crystal, space group, case, theory, remark, result
InAl4P5, I-4, -, HISS+SOC, -, calculated smallest direct gap 3.125 eV
YAl2, P6/mmm, -2% biaxial strain in the (0001) plane, MACE-MPA-0 (machine-learned potential), -, lowest optical phonon at the zone centre (negative if imaginary) 138.8 cm⁻¹
Ta3Pd2, I4/mmm, +1% biaxial strain in the (001) plane, r2SCAN, -, "density of states within about 0.2 eV of the Fermi level 0.678 states/eV per atom; mean in-plane stress, positive in tension 2.824 GPa"
Ga2GeTe, I-42d, -, r2SCAN-L, -, formation energy -0.2 eV/atom
Nb4CN, P-3m1, -, PBEsol, without LO-TO splitting, highest zone-center phonon frequency 636 cm-1
TiNiP, P63/mmc, -, LDA, -, density of states within about 0.2 eV of the Fermi level 0.711 states/eV per atom
LaYMn2Ru2P4, C222, -, MACE-MPA-0 (machine-learned potential), -, shear modulus (Hill average) 59.91 GPa; Young's modulus (Hill average) 153.3 GPa; highest zone-centre vibration of the computed cell 334.1 cm⁻¹; energy of mixing from LaMnRuP2 and YMnRuP2 in the I-4m2 structure 18.31 meV/atom; Poisson's ratio (Hill average) 0.279; longitudinal speed of sound in a polycrystal 5.284 km/s
RbLiCu2Br4, I222, -, HSEsol, -, transverse speed of sound in a polycrystal 1.141 km/s; elastic Debye temperature 123.9 K